[ωB97X-D3(BJ)] gaseous FeCl2(CO)3⁻, doublet, anion of: tricarbonyldichloroiron: iron–chlorine distance (centre to ligand) = 2.336 Å, shortest distance from the central iron atom to a ligand carbon atom = 1.774 Å, largest Fe–C separation between centre and ligand = 1.836 Å, C-Fe-C bond angle (min.) = 91 deg, maximum C-Fe-C angle = 177 deg, smallest C–Fe–Cl bond angle = 89 deg
[optB88-vdW//rev-vdW-DF2] CH₃C(CH₂)(CH₃)N adsorbed on the Mo(110) surface (remark: the same calculation in rev-vdW-DF2 missed its lab check): formation energy taking CH₄(g), NH₃(g) and H₂(g) as reference states = 1.10 eV
[PBE0-D3(BJ)] gaseous BMe3(NHMe2): dipole moment μ = 4.55 D, energy of the highest-lying occupied molecular orbital = -7.29 eV, calculated E_gap (HOMO-LUMO) = 6.83 eV, zero-point vibrational energy = 556.7 kJ/mol, S⦵(298 K) = 398 J/(mol K), harmonic wavenumber of the strongest infrared band = 3063 cm⁻¹
[ωB97M-V//ωB97X-D3(BJ)] removal of one neutral hydrogen atom from gaseous IrH(CO)⁻ to leave Ir(CO)⁻ (remark: not checked against measurements; unsure, as CCSD(T) disagrees; includes a large, rough spin-orbit shift): dissociation energy D_0 = 3.84 eV
[transition-state theory on ωB97M-V//r2SCAN+rVV10] methylated a-SiO₂ (SiOCH model) with 2.8 Si-CH₃ and 1.4 OH per nm², TiCl4 adsorbed, 1.45 nm² slab cell, gas phase at 10 Pa (remark: not checked against measurements; one patch of a glass that a learned potential made; the slab may have a lower form): log10 θ_mol,eq (fractional, non-reactive) at 250 °C = -7.7
[DD-PBE0 on r2SCAN geometries] an extra Pb atom in amorphous SiO2, charge 0, mean over cells' lowest sites (remark: not checked against measurements; a learned potential made the glass): solution energy relative to an isolated Pb atom = 0.00 eV
[ωB97X-D3(BJ)] gaseous YOCl⁻, doublet, anion of: chlorooxoyttrium: Y–O interatomic distance = 1.839 Å, Y–Cl interatomic distance = 2.583 Å, chlorine–yttrium–oxygen angle = 117 deg
[HSE06 ΔSCF on r2SCAN+rVV10 geometries] pristine (1̄11) facet of m-HfO₂, P atom (bonded to 3 H, and to Hf of the surface) of intact adsorbed PH3, adsorbed at an areal density of 0.76/nm² (remark: its lab check passed, but had no case like this): binding energy Eb of the phosphorus 2p3/2 level with respect to the vacuum level of the surface without adsorbates (calibrated to one measured line) = 136.72 eV
[HSE06 ΔSCF] HfO₂/SiO₂/Si(110), Hf atom (bonded to 5 O at 1.88 to 2.10 Å; 4.0 Å into the amorphous HfO2 from the SiO2/HfO2 interface nearest the channel's lower face) in a stack (remark: atoms' shifts narrowly missed their lab check; one small model of the interface; a final state kept from drawing electrons into an empty level; the frozen core made Hf's shifts 21% too large in test molecules): Hf 4f XPS peak shift towards higher binding energy from the average position inside the amorphous HfO₂ = -0.39 eV
[RPBE//rev-vdW-DF2] *CH₃C → *CH₃ + *C on C49-TiSi₂(021) (Si-terminated, cell axes a < c < b): transition-state energy relative to the adsorbed reactant = 1.45 eV
[DFT (r2SCAN)] slab of Si(100)-(2×1) with each dimer atom capped by one H and 6.8 caps per nm² subsequently exchanged for Cl, recoil ejection of SiCl from the surface, entire SiCl fragment knocked perpendicularly away from the surface, initially held by 3 Si–Si bonds with its Si atom 1.94 Å lower than the highest atom, lateral cell area 1.18 nm², 0 K (remark: this method missed its lab check on differences between elements' cohesive energies): energy required to fully detach neutral SiCl without re-optimisation of either fragment = 6.24 eV
[DFT-PBEsol] nickel disilicide [Fm3̄m, no. 225], N atoms dispersed at random in the lattice interstices, c = 2.9/100 per lattice site: volumetric mass density = 4.81 g cm⁻³, ΔV/V0 vs. the defect-free crystal with equal site count (uncertainty ≥ 0.5 percentage points) = 2.3 %
[ωB97M-V//ωB97X-D3(BJ)] ionizing electron–Rh(CO)₃(NO) collision in the gas phase that yields the Rh(CO)₃ cation, a neutral NO fragment and 2 free electrons (remark: not checked against measurements; far from the other functionals): thermodynamic threshold energy at 0 K = 8.40 eV
[ωB97M-V//ωB97X-D3(BJ)] Mo(CO)₂(PH₃)⁻ + CO dissociation channel of gas-phase Mo(CO)₃(PH₃)⁻ (remark: not checked against measurements): dissociation energy D_0 = 2.06 eV
[LAK on r2SCAN geometries] a-In-Ga-O (cation ratio In:Ga = 1:1), Ga atom (bonded to 4 O; 2.35 Å from the defect) at interstitial H (charge -1; as a hydroxyl; nearest metals Ga at 2.4 Å, Ga at 2.5 Å, In at 2.7 Å, In at 2.7 Å and Ga at 2.7 Å) (remark: such values missed their lab check; a learned potential made the glass; metals trap two of the electrons, and in HSE06 such forms are almost never as stable as charge +1; includes a lasting rearrangement of the glass): quadrupole interaction constant C_Q of the ⁷¹Ga nucleus = 27.2 MHz
[DD-RSH-CAM] c-boron monophosphide, Ti dopant on a B site (Ti_B): nearest-neighbour distance dNN of Ti (neighbour: P), charge +1 = 2.20 Å, Ti displacement from the ideal lattice site, charge state +1 = 0.87 Å, nearest-neighbour distance dNN of Ti (neighbour: P), charge 0 = 2.21 Å, Ti displacement from the ideal lattice site, charge state 0 = 1.12 Å
[r2SCAN+rVV10] GaAs(110), with one OH on each top Ga and one H on each top As, reaction O-H* + Hf(NMe2)4 → O-Hf(NMe2)3* + HNMe2 (first ligand exchange), 1.35 nm² cell: TS distance between the H and N atoms that become bonded = 1.52 Å, TS distance between the Hf and O atoms that become bonded = 2.29 Å, TS bond length of the O–H bond that is cleaved = 1.07 Å, TS bond length of the Hf–N bond that is cleaved = 2.20 Å, lower bound on the imaginary mode frequency at the first-order saddle point = 174 cm⁻¹
[rev-vdW-DF2] BuOH adsorbed on bare Ru(0001), molecular adsorption, coverage 0.99 nm⁻² (remark: the same calculation in r2SCAN+rVV10 missed its lab check): adsorption energy (negative if bound) = -1.06 eV
[scalar-relativistic r2SCAN] isolated Sn⁰–Pt⁰ atom pair, energies in the center-of-mass system, collision at zero impact parameter, lowest state found (remark: not checked against measurements; lacks spin-orbit coupling, which matters here): distance of closest approach r0 at E = 1 eV = 1.867 Å, distance of closest approach r0 at E = 3 eV = 1.815 Å, distance of closest approach r0 at E = 10 eV = 1.690 Å, distance of closest approach r0 at E = 30 eV = 1.511 Å, distance of closest approach r0 at E = 100 eV = 1.258 Å, distance of closest approach r0 at E = 300 eV = 1.009 Å
[LAK with a full core hole on r2SCAN geometries] amorphous In-Ga-Zn oxide (In:Ga:Zn = 1:1:4), O atom (of those within 4 Å) whose 1s level changes most at an O vacancy (charge 0) (remark: such values missed their lab check; a learned potential made the glass; some sites may ionize in a larger cell; some sites include a lasting rearrangement of the glass): normalized first moment of the O K-edge absorption spectrum over 528–548 eV (1 eV broadening, calibrated to the measured ZnO peak, 16-site average) = 538.51 eV, lowest of 16 site-resolved oxygen K-edge absorption centroids (taken from 528 to 548 eV, spectra broadened by 1 eV and calibrated to the experimental ZnO peak) = 537.80 eV, max E_centroid across 16 sites for O K-edge XAS (528–548 eV, 1 eV broadening, calibrated on the measured ZnO peak) = 538.81 eV, 1σ of the O K-edge XANES centroid (N = 16 sites) = 0.26 eV, mean O K-edge absorption centroid energy of the 4 O atoms bonded to 1 Ga and 3 Zn (window 528–548 eV, broadening 1 eV, energy scale calibrated to the measured peak of ZnO) = 538.50 eV, O K-edge XAS centroid (528–548 eV, 1 eV broadening, calibrated to the measured ZnO peak, averaged over the 4 O sites bonded to 4 Zn) = 538.45 eV
[RPA+rSE@PBEsol//r2SCAN+rVV10] ZnEt2 adsorbed on fluorinated α-Al2O3(0001), with 15.3 bridging F per nm², molecular adsorption, coverage 0.73 nm⁻² (remark: not checked against measurements): adsorption energy (negative if bound) = -0.33 eV
[HSE06-D3(BJ)//r2SCAN+rVV10 with a ωB97M-V cluster correction] β-Si₃N₄(0001) slab covered with 6.0 Cl/nm² and 6.0 NH/nm², etch step (*N)2(*NH)SiCl + HF(g) → (*N)2(*NH)SiF + HCl(g) (HF replacing Cl), 1.50 nm² supercell (remark: not checked against measurements): pre-reaction adsorption energy (negative = favorable) = -0.15 eV, E(separated products) − E(separated reactants) = -0.53 eV, reaction energy from separated reactants to adsorbed products = -0.76 eV, energy required to desorb the volatile reaction product = 0.23 eV
[LAK on r2SCAN geometries] amorphous In-Ga-Zn-O (In:Ga:Zn = 3:1:1), O atom (bonded to 3 In and 1 Zn at 2.11 to 2.24 Å), quenched, defect-free, sample ID 4 (remark: such values missed their lab check; a learned potential made the glass): ¹⁷O QCC (C_Q) = -2.80 MHz
[r2SCAN+rVV10] one Ir atom on free-standing monolayer 1T-TiS2 with two S vacancies, one in each face and as close as they can be, where it lands (remark: this method missed its lab check): out-of-plane distance from the centre plane of the sheet = 1.07 Å